Simulation summary

TaNbB$_{4}$ (Immm, orthorhombic) by r2SCAN => calculated electronic band gap 0.00 eV
β-gallium monosulfide by r2SCAN => r2SCAN high-frequency relative permittivity 5.55 [lab value: electronic permittivity = 5.3 (hexagonal, along c)]